DFT results

mBJ run on double perovskite MgLa2GeO6, under biaxial strain of -2% in the (0001) plane finished: calculated energy band gap = 4.58 eV
PBEsol+SOC run on Pt2 Sm1 Zn2 (P4/mmm, #123) finished: calculated energy band gap = 0.00 eV
r2SCAN+rVV10 run on C8H6Se2 (P21/c, #14) finished: calculated energy band gap = 2.46 eV
GW (G₀W₀@HSE06) run on Hg1 K2 Se2 (C2/m, #12) finished: calculated energy band gap = 3.67 eV
DD-PBE0 run on F6 La1 Na1 Tl2 (I4/m, #87) finished: calculated energy band gap = 6.53 eV
HSE06 hybrid DFT run on Bi2 Cu1 K1 O2 Se2 (P-4m2, #115), in the AgCuBi2O2Se2 lattice finished: calculated energy band gap = 1.59 eV
HSE06 hybrid DFT run on Cd1 Cu1 O6 Sn4 (Pm, #6) (remark: doubtful: a missing or small moment may come from starting with too little spin, or none) finished: calculated energy band gap = 0.00 eV
HSE06 hybrid DFT run on BaCaNi2Si2 (P4mm) finished: calculated energy band gap = 0.00 eV